DFT results

Q: What does Boltzmann equation in r2SCAN, with Ca's mass set to 137.3 give for Ca2ZrO4 in No. 55 (temperature: 300, mass of: Ca, mass: 137.3)?
A: The relative coherence contribution to the lattice thermal conductivity at room temperature (BTE, r2SCAN, one element's mass changed) is 4.81 %, the Γ_4ph/Γ_total of heat-carrying phonons at room temperature (r2SCAN, BTE, mass of one element changed) is 5.1 %, the phonon MFP at 50% κL accumulation at room temperature from the r2SCAN BTE with the atomic mass of one element modified is 39.4 nm, the κL along a at room temperature (BTE, r2SCAN, one element's mass modified) is 5.80 W/(m K), the b-direction κph at room temperature from the Peierls–Boltzmann equation at the r²SCAN level, with one element assigned a different atomic mass is 5.68 W/(m K) and the c-axis lattice thermal conductivity at room temperature from the Boltzmann transport equation in r2SCAN with the atomic mass of one element altered is 10.05 W/(m K).

Q: What does r²SCAN give for TiOF in P4/mmm?
A: The minimum plasma energy over polarizations is 3.40 eV, the middle principal plasma frequency normalised by the highest is 1, the total solar absorptance of a smooth, flat surface is 32 %, the luminous transmittance in daylight (10 nm film) is 90 %, the LSPR quality factor −ε′/ε″ (λ = 633 nm) is 4.65 and the optical reflectance for 633 nm light is 60 %.

Q: What does r²SCAN give for KCu4Sb2 in R-3m?
A: The density ρ is 6.17 g cm⁻³, the decomposition energy (negative if stable) is 6 meV/atom, the cohesive energy (E_coh) is 3.24 eV atom⁻¹ and the D(EF) is 0.24 per eV per atom.

Q: What does r2SCAN+rVV10 give for Ni2Sb3Te in No. 6?
A: The shear modulus is 47 GPa and the tensile modulus is 121 GPa.

Q: What does r²SCAN give for Cu3Si in No. 194?
A: The shear modulus is 64 GPa and the tensile modulus is 169 GPa.

Task: estimate the HSE result for AgMg2AlS4 in No. 121.
Answer: theoretical VBM–CBM gap 3.52 eV

Task: estimate the Eliashberg theory (on r2SCAN's linear response, with PBEsol's spin-orbit correction) result for BaPd4Bi2 in No. 140.
Answer: Sommerfeld coefficient γ (r2SCAN, SOC-corrected where applicable) 18.17 mJ/(mol K²), Tc (anisotropic Eliashberg, r2SCAN, any SOC correction included) 2.7 K, λe-ph 0.88, superconducting critical temperature Tc from the isotropic Eliashberg equations 2.6 K, relative width of the superconducting gap distribution on the Fermi surface in r2SCAN, with any spin-orbit coupling correction 25 % and defect-free London length λL calculated with r2SCAN, including the spin-orbit correction if any 77 nm

Task: estimate the DD-r2SCANH with spin-orbit coupling result for Zn3WN4 in No. 31.
Answer: excess of the smallest direct bandgap over the fundamental bandgap at the DD-r2SCANH level 0.18 eV

Q: What does harmonic phonons in HSE06 (as a correction to r2SCAN's) give for antifluorite K2O?
A: The HSE06 mean phonon frequency ⟨ω⟩ is 162 cm⁻¹, the HSE06 zero-point energy is 30.1 meV/atom, the lowest phonon frequency at zone-boundary wavevectors that double the primitive cell (HSE06, imaginary taken as negative) is 50.5 cm⁻¹ and the upper limit of the phonon spectrum calculated with HSE06 is 346 cm⁻¹.

Task: estimate the evGW0 result for ordered Mg0.75Zn0.25O in No. 221.
Answer: theoretical VBM–CBM gap 5.47 eV

Q: What does HSE give for ScInS3 in No. 141?
A: The theoretical VBM–CBM gap is 2.44 eV.

Q: What does r²SCAN give for Dy6IrO12 in R-3 (remark: 4f moments left out; the magnetic order is undecided)?
A: The highest magnetic moment on any atom is 1.23 Bohr magnetons, the magnetization is 0.14 T and the energy by which FM order is favored over the best competing order is -3 meV per magnetic atom.